Computed values

the (010) Mg$_{2}$CdZnSe$_{4}$ surface in Cm, monoclinic (film 8.3 angstroms in thickness) was studied in HSE, where its conduction band minimum below the vacuum level equals 3.49 eV.
the (11$\bar{2}$0) InAl$_{4}$AsSb$_{4}$ surface in R3m, rhombohedral (film 8.7 angstroms in thickness) was studied in GGA-PBEsol, where its conduction band minimum below the vacuum level equals 4.18 eV.
the (11$\bar{2}$0) BaPdO$_{3}$ surface in P6$_{3}$mc, hexagonal (film 11.3 angstroms in thickness) was studied in r2SCAN+rVV10, where its conduction band minimum below the vacuum level equals 3.65 eV.
Within r2SCAN+D3(BJ), a sheet of SbSeCl in R-3m (5 layers) (remark: doubtful) is found to have a conduction band minimum below the vacuum level of 5.38 eV.
A nanosheet of HfPtS$_{4}$ in C2/m, monoclinic (1 monolayer) was studied in DFT-LDA, where its conduction band minimum below the vacuum level equals 5.01 eV.
A nanosheet of MgBi$_{2}$Te$_{4}$ in R$\bar{3}$m, rhombohedral (1 monolayer) was studied in rev-vdW-DF2, where its conduction band minimum below the vacuum level equals 4.27 eV.
Within SG4, a slab model of the (010) surface of Ga$_{3}$Al$_{2}$NP$_{4}$ (slab thickness of about 8 Å, indexed in the ordered cell, P atoms nearest the surface replaced with Sb) is found to have a conduction band minimum below the vacuum level of 3.78 eV.
Within GGA-PBEsol, Te at the S position (TeS) (site 2 of 3) in a sheet of HfPt$_{2}$S$_{3}$Se$_{3}$ (1 out of 9) is found to have a conduction band minimum below the vacuum level of 4.56 eV.
Within DFT-LDA, the (110) β-cristobalite-type GeO$_{2}$ surface in I$\bar{4}$2d, tetragonal (film 9.0 angstroms in thickness) is found to have a conduction band minimum below the vacuum level of 6.10 eV.
Within r²SCAN, the (100) surface of Pb2CdS3 in Immm (4.0 Å film) is found to have a conduction band minimum below the vacuum level of 2.84 eV.
Within mBEEF, the (110) pyrite-type MgO$_{2}$ surface (film 5.1 angstroms in thickness) is found to have a conduction band minimum below the vacuum level of 2.48 eV.
Within PBEsol+D3, the (010) CuGa$_{2}$AsSe$_{2}$ surface in Cmc2$_{1}$, orthorhombic (film 3.4 angstroms in thickness) is found to have a conduction band minimum below the vacuum level of 3.73 eV.
A sheet of SnPtSe4 in C2/m (3 layers) was studied in r2SCAN+rVV10, where its conduction band minimum below the vacuum level equals 5.01 eV.
the (010) MgCd$_{3}$HgTe$_{5}$ surface in Cm, monoclinic (film 6.9 angstroms in thickness) was studied in GGA-PBEsol, where its conduction band minimum below the vacuum level equals 3.76 eV.
The (11-20) surface of CuAlSe2 in R3m (11.9 Å film) was studied in r2SCAN+rVV10, where its conduction band minimum below the vacuum level equals 4.17 eV.
A nanosheet of HgTeCl in P$\bar{1}$, triclinic (4 monolayers) was studied in r2SCAN+D3(BJ), where its conduction band minimum below the vacuum level equals 4.50 eV.